Simulation summary

compound & system & method & remark & result \\
\hline
HfO2 in the amorphous state & reaction Hf-O + H2S → Hf-SH + H-O of one molecule with one Hf-O bond, at one 2.08 Å bond picked for a low transition state and for a low product, with the attacked Hf bonded to 6 O, and the leaving O to 3 Hf at angles of 106° and 147° to the bond & rev-vdW-DF2 on r2SCAN+rVV10 geometries & the same calculation in r2SCAN+rVV10 missed its lab check on reaction energies; a learned potential made the glass; other bonds change too; the search is unsure in glasses with a metal; the attacked bond doesn't fully break & reaction energy (from the free gas and the empty glass, negative if favourable) 0.22 eV \\
bare Cu2O (111) substrate & Si atom (bonded to N and 3 C) of intact adsorbed SiMe3(NMe2), coverage 0.81 per nm² & r2SCAN ΔSCF on r2SCAN+rVV10 geometries & not checked against measurements; another termination may be more stable; the surface is metastable, as it has a lower form & core-level Si 2p3/2 binding-energy shift (relative to Si bonded to N and 3 C in gaseous SiMe3(NMe2)) 0.45 eV; initial-state part of the Si 2p3/2 shift (relative to Si bonded to N and 3 C in gaseous SiMe3(NMe2)) 1.74 eV; final-state (screening) part of the Si 2p3/2 shift (relative to Si bonded to N and 3 C in gaseous SiMe3(NMe2)) -1.29 eV \\
clean (0001) facet of hexagonal La2O3 & band of the antisymmetric deformation of CH3 bonded to Si (6 modes per cell) at the reacting site after the step SiMe3(NMe2) → SiMe3* + NMe2*, 1.2 nm² cell & r2SCAN+rVV10 & such values missed their lab check in r2SCAN+rVV10; the product may have lower forms & harmonic wavenumber of the band's lowest mode 1429 cm-1; harmonic wavenumber of the band's highest mode 1475 cm-1; harmonic wavenumber (as seen by a field normal to the surface) 1469 cm-1; harmonic wavenumber (as seen by a field parallel to the surface) 1441 cm-1 \\
otherwise H-passivated Si(110) surface & reaction SnH3* + H* → SnH2* + H2(g) (elimination from an adsorbed fragment; the group's H leaves with the other site's H) at two bonded surface atoms (Ge-SnH3 and Ge-H), 1.25 nm² cell & HSE06-D3(BJ)//r2SCAN+rVV10 with a ωB97M-V cluster correction & not checked against measurements; the path's product lies well above the lowest & reaction energy (to the separated products) 1.58 eV; reaction energy (to the adsorbed products, before desorption) 1.46 eV; desorption energy of the gaseous product 0.11 eV \\